Simulation summary

A $\mathrm{Cu_{Bi}}$ center in ferroelectric strontium bismuth tantalum oxide was studied in HSE (remark: less sure for a partly filled d or f shell; a charge may not be stable; the host's gap is unsure; this method missed its lab check), where its trap level E$_{t}$ − E$_{v}$ (4+/3+) equals 0.49 eV, its trap depth E$_{c}$ − E$_{t}$ (4+/3+) equals 3.27 eV, its trap level E$_{t}$ − E$_{v}$ (3+/0) equals 0.98 eV, its trap depth E$_{c}$ − E$_{t}$ (3+/0) equals 2.77 eV, its trap level E$_{t}$ − E$_{v}$ (0/-) equals 1.12 eV and its trap depth E$_{c}$ − E$_{t}$ (0/-) equals 2.64 eV.

N on O's site in hexagonal La2O3 [P-3m1] (net spin 1 μB at charge +6 and 0 μB at charge +5, in a metastable form at charge +5) was studied in r²SCAN (remark: it has rearranged away from the named sites; one charge is never the lowest (negative U); an unsure charge correction; one charge would lose its carrier to a band; the host itself traps this carrier about as well; this method missed its lab check), where its trap level E$_{t}$ − E$_{v}$ (6+/5+) equals -0.65 eV and its trap depth E$_{c}$ − E$_{t}$ (6+/5+) equals 4.87 eV.

Within r²SCAN, Ir on Ga's site in zinc-blende GaP [F-43m] (net spin 3 μB at charge -1 and 2 μB at charge -2) (remark: the spin is unsure; this method missed its lab check) is found to have a trap level E$_{t}$ − E$_{v}$ (-/2-) of 1.55 eV and a trap depth E$_{c}$ − E$_{t}$ (-/2-) of 0.30 eV.

A $\mathrm{Tc_{Si}}$ center in quartz (silicon(IV) oxide) [P3$_{2}$21] (net spin 4 μB at charge -1 and 3 μB at charge -2) was studied in DD-r2SCAN, where its trap level E$_{t}$ − E$_{v}$ (-/2-) equals 9.01 eV and its trap depth E$_{c}$ − E$_{t}$ (-/2-) equals 1.57 eV.

The $\mathrm{Be_{Ga}}$-$\mathrm{Ti_{Ga}}$ associate in beta-gallium sesquioxide [C2/m] (in its lowest form at each charge) was studied in DD-r2SCAN (remark: its two charges lie on unlike sites or axes; not checked against measurements), where its trap level E$_{t}$ − E$_{v}$ (+/0) equals 1.47 eV, its rate of change with pressure of E$_{T}$ − E$_{V}$ for the (+1/0) level equals -8 meV/GPa and its linear pressure coefficient of E$_{CBM}$ − ε(+1/0) equals 53 meV/GPa.

Within r2SCAN+rVV10 with HSE06 band edges, a $\mathrm{Pt_{In}}$ center in ordered In$_{0.75}$Al$_{0.25}$As [P$\bar{4}$3m] (an ordered alloy) (remark: spin-orbit coupling matters here, and is left out; less sure for a partly filled d or f shell) is found to have a trap level E$_{t}$ − E$_{v}$ (+/0) of 0.28 eV, a trap depth E$_{c}$ − E$_{t}$ (+/0) of 0.75 eV, a trap level E$_{t}$ − E$_{v}$ (0/-) of 0.70 eV and a trap depth E$_{c}$ − E$_{t}$ (0/-) of 0.34 eV.

P on N's site next to interstitial Ga in wurtzite GaN [P63mc] (net spin 1 μB at charge +2 and 0 μB at charge +1) was studied in HSE (remark: one charge is never the lowest (negative U)), where its trap level E$_{t}$ − E$_{v}$ (2+/+) equals 1.87 eV and its trap depth E$_{c}$ − E$_{t}$ (2+/+) equals 1.35 eV.

Within r²SCAN, an extra Ni atom in organosilicate low-k glass (SiCOH) with one methyl group bonded to each Si (mean over cells' lowest sites) (remark: not checked against measurements; the glass is a bond-switching model) is found to have a trap level E$_{t}$ − E$_{v}$ (2+/+) of 0.72 eV, a trap level E$_{t}$ − E$_{v}$ (+/0) of 3.11 eV and a trap level E$_{t}$ − E$_{v}$ (0/-) of 4.97 eV.

Within r²SCAN, the $\mathrm{Sc_{Hf}}$-$\mathrm{V_{O}}$ associate in HfO$_{2}$ (hafnium(IV) oxide) [Pca2$_{1}$] (in its lowest form at each charge) (remark: not checked against measurements) is found to have a trap level E$_{t}$ − E$_{v}$ (+/0) of 3.26 eV, a rate of change with pressure of E$_{T}$ − E$_{V}$ for the (+1/0) level of -6 meV/GPa and a linear pressure coefficient of E$_{CBM}$ − ε(+1/0) of 17 meV/GPa.

Within PBEsol on r2SCAN geometries, one excess Fe atom in methyl-terminated silicate glass (SiCOH) having 2 methyl groups per 3 Si atoms (mean over cells' lowest sites) (remark: not checked against measurements; the glass is a bond-switching model; an electronic state is unsure) is found to have a trap level E$_{t}$ − E$_{v}$ (2+/+) of 1.67 eV and a trap level E$_{t}$ − E$_{v}$ (+/0) of 3.32 eV.

Within HSE, Mn on C's site in cubic diamond (C) (net spin 1 μB at charge 0 and 0 μB at charge -1) is found to have a trap level E$_{t}$ − E$_{v}$ (0/-) of 3.08 eV and a trap depth E$_{c}$ − E$_{t}$ (0/-) of 2.22 eV.

Within HSE06 + a hydrogenic model with r2SCAN's band mass, a $\mathrm{Na_{i}}$ center in ordered Ga$_{0.25}$Al$_{0.75}$P [P$\bar{4}$3m] (an ordered alloy) (remark: a lower state may be missing; this method missed its lab check) is found to have a trap level E$_{t}$ − E$_{v}$ (+/0) of 2.16 eV and a trap depth E$_{c}$ − E$_{t}$ (+/0) of 0.15 eV.